First-principles data

[mBEEF] Mg3LaY2Ir3 in Amm2, (010) surface, 6.3 Å film: density of states within about 0.2 eV of the Fermi level = 0.534 states/eV per atom
[DFT (r2SCAN)] LaPt2Zn4 (001) in P4_2/mnm, #136, film thickness 10.5 Å (remark: doubtful): density of states within about 0.2 eV of the Fermi level = 0.506 states/eV per atom
[DFT (r2SCAN)] Co5Ir in Cm, #8: density of states within about 0.2 eV of the Fermi level = 0.820 states/eV per atom, spin polarisation near the Fermi level = -47.84 %, largest spin moment on one atom = 1.878 μB
[r2SCAN+D3(BJ)] Sc2Zr2Ag in I4/mmm: density of states within about 0.2 eV of the Fermi level = 1.162 states/eV per atom
[HSEsol] CCuNb2S2 (11-20) in P3m1, #156, film thickness 10.0 Å: density of states within about 0.2 eV of the Fermi level = 0.211 states/eV per atom
[DFT (r2SCAN)] Mg3VRh4 in R-3m, (10-10) surface, 3.7 Å film: density of states within about 0.2 eV of the Fermi level = 0.611 states/eV per atom
[optB86b-vdW] GaGePt (110) in F-43m, #216, film thickness 4.2 Å: density of states within about 0.2 eV of the Fermi level = 0.395 states/eV per atom
[MS1] Cr2W, (001) surface slab, thickness ≈ 13 Å, Mo substituted for the outermost Cr: density of states within about 0.2 eV of the Fermi level = 0.746 states/eV per atom
[HSE12] RuV7 (100) in I4/mmm, #139, film thickness 6.3 Å: density of states within about 0.2 eV of the Fermi level = 0.737 states/eV per atom
[DFT-LDA] BaAu2Sn2 in P4/nmm, (100) surface, 9.5 Å film: density of states within about 0.2 eV of the Fermi level = 0.556 states/eV per atom
[DFT (PBEsol)] GeO4Ti, (100) surface slab, roughly 9 angstroms thick, using the ordered phase's crystallographic axes, outermost titanium atoms replaced by niobium: density of states within about 0.2 eV of the Fermi level = 0.059 states/eV per atom
[DFT-LDA] zirconium dodecaboride (001) in Fm-3m, #225, film thickness 3.7 Å: density of states within about 0.2 eV of the Fermi level = 0.487 states/eV per atom